PBEsol+SOC predicts that Mg2FeGa3 (P63/mmc) has a magnetization M of 0.15 Bohr magnetons per atom.
PBEsol gives the (110) surface of HfTiFeIr (F-43m) (8.8 Å film) a magnetization M of 0.00 Bohr magnetons per atom.
BEEF-vdW predicts that a (100) surface slab of CuNiO2 (≈7-Å-thick layer with the outermost Cu substituted by Na, indices in the ordered crystal's lattice basis) has a magnetization M of 0.10 Bohr magnetons per atom.
PBEsol gives the (010) surface of Co2Ag3Al3 (Cm) (5.7 Å film) a magnetization M of 0.15 Bohr magnetons per atom.
PBEsol gives the MnFe2Pt2Ni(110) surface (P4/mmm) (3.8 Å thick film) (remark: not the ground state; doubtful) a magnetization M of 1.17 Bohr magnetons per atom.
PBEsol gives the (110) surface of HfNbMn2 (Fm-3m) (6.5 Å film) a magnetization M of 0.62 Bohr magnetons per atom.
PBEsol predicts that the NiAgF2(11-20) surface (R-3m) (5.8 Å thick film) has a magnetization M of 0.46 Bohr magnetons per atom.
HSE06 gives NiAgCu3 (Cm) a magnetization M of 0.20 Bohr magnetons per atom.
r2SCAN predicts that a (101) surface slab of Co3Ni2Al5 (t_film ≈ 11 Å, surface ∥ parent {510}_cubic) has a magnetization M of 0.21 Bohr magnetons per atom.
HSE06 predicts that the Rb2RhCo2S4(110) surface (Fmmm) (9.8 Å thick film) has a magnetization M of 0.44 Bohr magnetons per atom.
r²SCAN+rVV10 gives BaCuMnSe3 (Cmcm) a magnetization M of 0.67 Bohr magnetons per atom.
r2SCAN gives a (010) surface slab of FeCo5 (around 10 Å in thickness) a magnetization M of 2.02 Bohr magnetons per atom.